DFT results

Compound, Space group, System, Method, Remark, Result
CoNbRu, Imma, "(100) biaxial strain, ε = -2%", DFT (PBEsol), -, average volume per atom 13.4 A^3/atom
CoMg₂O₇Si₂, P-42₁m, -, PBE+U, -, maximum atom-resolved spin moment 2.720 Bohr magnetons
InGa3Te4, P3m1, -0.8% biaxial strain in the (0001) plane, PET-OMAD-S+D3(BJ) (machine-learned potential), -, E_strained − E_unstrained 1.058 meV atom⁻¹; half-trace of the in-plane stress tensor (compression negative) -0.716 GPa
VMoC, I-4m2, -, PET-OMat-S (machine-learned potential), -, lowest optical phonon frequency at Γ (imaginary shown as negative) 140.8 cm^-1
AgCl₂Cu, R3m, -, DFT (PBEsol), without LO-TO splitting, highest optical phonon frequency at Γ 263 cm^-1
GaAl2AsSb2, P3m1, +2% biaxial strain in the (11-20) plane, DFT (PBE), -, perpendicular strain ε⊥ along the (11-20) normal -1.040 %
Ga, Cmce, +1.2% biaxial strain in the (100) plane, DFT (PBE), -, longest Ga–neighbour distance in the first coordination sphere 2.816 angstrom; perpendicular strain ε⊥ along the (100) normal -1.329 %
S₂SeSn₂Zn, P3m1, -, PW91, -, average volume per atom 31.3 A^3/atom